ωB97X-D3(BJ) gives the gas-phase addition RuOF4 + HCl → Ru(OH)ClF4 (remark: a structure keeps a stray imaginary mode; spin-contaminated) an activation entropy at 298 K and 1 bar relative to the separated reactants on the singlet surface of -134.7 J/(mol K) and a change in zero-point energy on going from the free reactants to the singlet transition state of -2.2 kJ mol⁻¹.
DD-RSH-CAM gives interstitial P in HfZrO4 (P21) (an ordered alloy) a distance between P and its nearest neighbor O in the +5 charge state of 1.67 Å, a distance between P and its nearest neighbor O in the +3 charge state of 1.56 Å, a distance between P and its nearest neighbor O in the +1 charge state of 1.63 Å and a distance between P and its nearest neighbor O in the -1 charge state of 1.68 Å.
ωB97M-V//ωB97X-D3(BJ) predicts that the gas-phase dissociation SnCl(OEt)⁻ → SnCl⁻ + OEt (remark: not checked against measurements; a structure keeps a stray imaginary mode) has a fragmentation energy at 0 K of 3.15 eV.
DD-r2SCAN gives Pb$_\text{Hf}$ in baddeleyite-type HfO$_{2}$ (net spin 1 μB at charge -1 and 0 μB at charge -2) (remark: one charge is never the lowest (negative U); the host also self-traps holes; such values missed their lab check) an emission bandwidth at 0 K for hole capture by a center of charge -2 of 0.56 eV.
r2SCAN+rVV10 gives polar orthorhombic ZrO$_{2}$ (Pca2₁) with N on 3.12% of anion sites, charge-compensated by vacancies on 1.56% of O sites ((001) film at 0% biaxial strain, Zr32O61N2 cell) (remark: not checked against measurements) a ⟨ε^S⟩, static relative permittivity of 24.9, an ε$_{⊥}$ (static, normal to the film plane, fixed strain) of 27.3, an ε$_{∞}$ (mean) of 5.14, a static dielectric tensor component ε$_{11}$ at fixed strain, with 1 along the long axis a of 21.5, a static relative permittivity ε$_{r}$ along the b axis at constant strain of 26.0 and an ε$_{33}$^S (static, polar axis c) of 27.3.
r2SCAN+rVV10 predicts that one HCl molecule in amorphous sp²-bonded BN (at one cell's lowest site, centred 2.63 Å from the nearest atom of the undisturbed glass, closest contact H to N 1.47 Å, at rest) (remark: the glass is a bond-switching model; for the intact gas, which may also react with the glass) has a largest harmonic wavenumber of the guest species with the host immobilized of 1510 1/cm, a 2nd highest guest harmonic frequency in the frozen-host approximation of 900 1/cm, a harmonic vibrational frequency of the guest's 3rd highest mode with the glass atoms frozen of 800 1/cm, a harmonic vibrational frequency of the guest's 4th highest mode with the glass atoms frozen of 230 1/cm, a harmonic vibrational frequency of the guest's 5th highest mode with the glass atoms frozen of 110 1/cm and a harmonic vibrational frequency of the guest's 6th highest mode with the glass atoms frozen of 50 1/cm.
PBEsol + Boltzmann transport predicts that bcc Mo(100) roughened by a half-monolayer strip of its own atoms between two straight steps (steps about 12.6 Å apart, 79 Å² surface cell) (remark: the same calculation in r2SCAN missed its lab check; the bare face reconstructs in a wider cell) has a diffuse scattering fraction 1 - p (0 for specular scattering) of 0.778, a (ρ$_{film}$ − ρ$_{0}$)·t/2 for a thick film with two identical surfaces, averaged over current directions of 9.53 μΩ cm nm, a (ρ − ρ$_{bulk}$)·t per surface of a thick film (current along [001], ∥ steps) of 9.32 μΩ cm nm and a single-surface contribution to Δρ·d in a thick film with [010] current transverse to the steps of 9.74 μΩ cm nm.
RPBE ΔSCF on r2SCAN+rVV10 geometries gives a W atom (in Cl3OW; bonded to O and 3 Cl, and to 2 Ru and Al of the surface) of reacted WOCl4 (split into Cl3OW (on Al and Ru) and Cl (on Al and Ru)) on bare RuAl(110) (coverage 1.00 per nm²) (remark: its lab check passed, but had no case like this; its calibration, in a metal, may not carry over; other products may be lower; less sure for a transition metal in a compound) a W 4f7/2 core-level binding energy relative to E$_{F}$ (calibrated against one experimental peak) of 32.83 eV.
DFT-r2SCAN gives an additional titanium atom in the amorphous Ta$_{50}$Si$_{20}$N$_{30}$ matrix (relaxed from the largest voids, mean over sites) (remark: a learned potential made the glass) a QTAIM charge of Ti at the saddle point of the hop with the smallest migration barrier of 1.25 e, a V$_{Bader}$(Ti) at the lowest-barrier saddle point of 10.5 Å^3, a m_Ti at the transition state (TS) of the lowest-barrier hop of 0.0 μ_B and a Ti nearest-neighbor distance in the transition state of the easiest hop of 2.11 Å.
r2SCAN+rVV10 gives the reaction B-C + HF → B-F + H-C of one molecule with one B-C bond in Si$_{28}$B$_{24}$N$_{54}$C$_{8}$H$_{10}$ model of amorphous SiBCN with 8 at.% hydrogen (at one 1.59 Å bond picked for a low transition state, with the attacked B bonded to 2 N and 1 C, and the leaving C to 3 B and 1 Si at angles of 99°, 116° and 126° to the bond, in the product) (remark: the glass is a bond-switching model) a r(B_attacked–C_leaving) of 2.81 Å, a B–F distance (attacked atom to the molecule's F) of 1.38 Å, a F(molecule)–H(transferred) distance of 1.89 Å and an internuclear distance r from the migrating H to the leaving-group C of 1.07 Å.
RPBE//rev-vdW-DF2 gives CH$_{3}$C(a) → CH$_{3}$(a) + C(a) on the ruthenium (10-11) surface a forward activation barrier from the adsorbed reactant of 1.35 eV.
HSE06-D3//r2SCAN+rVV10 gives MgCp2 adsorbed on amorphous SiO2 with 4.1 OH per nm² (coverage 0.69 per nm², intact) (remark: the same calculation in r2SCAN+rVV10 missed its lab check; partly dissociated, with a bond stretched by over 18%; one small patch, and a learned potential made the glass; the surface is metastable, as it has a lower form) an adsorbate binding energy E$_{b}$ (more negative = stronger binding) of -0.98 eV.
B3LYP-D4/C-PCM predicts that the intermediate formed during F⁻-induced Si–O scission of the SiO$_{2}$ model cluster Si(OH)$_{3}$-OSiH$_{3}$ in water (4 further explicit waters, etchant at 1 mol/L, associative path; at this point: adduct) has an internuclear distance of the scissile Si–O bond to the leaving group of 1.754 Å, a Si–F bond distance (new bond) of 1.742 Å and a ∠(new ligand–central atom–leaving group) of 179 deg.
r2SCAN+rVV10 predicts that the reaction Ru(tmm)(CO)2* + H2 → Ru(tmm)(CO)2(H2) (which leaves the surface) on AlN(0001), with NH2 on three in four of the top Al atoms and NH3 on the rest, carrying the product of Ru(tmm)(CO)3 → Ru(tmm)(CO)2* + CO (1.00 nm² cell) (remark: not checked against measurements; the polar slab has an unscreened field; the precursor's own reaction is doubtful) has an E$_{a}$ from the adsorbed state of 0.83 eV, a transition-state energy relative to the separated reactants of 0.75 eV, an E(adsorbed products) − E(separated reactants) of -0.02 eV, a reaction energy from the separated reactants to the separated products of 0.49 eV and a gaseous product desorption energy of 0.51 eV.
rev-vdW-DF2//r2SCAN+rVV10 gives the reaction Mo(NMe2)4 → Mo(NMe2)3* + NMe2* (Mo(NMe2)4 = tetrakis(dimethylamido)molybdenum) on bare C54-TiSi2(001) (1.57 nm² cell) (remark: r2SCAN+rVV10 missed its lab check on barriers; its electronic state is in doubt; other bonds change too; the slab has a lower form) an E$_{a}$ from the adsorbed state of 0.84 eV and a transition-state energy relative to the separated reactants of -3.43 eV.
r2SCAN+rVV10 predicts that (Ca, Ta)-codoped w-GaN with Ca on 16.7% and Ta on 8.33% of cation sites (stress-free, one quasi-random Ga36Ca8Ta4N48 cell, lowest unconstrained path found for polarization reversal in 48 formula units) (remark: not checked against measurements) has a ΔE$_{sw}$ (switching barrier) of 83.6 meV per formula unit.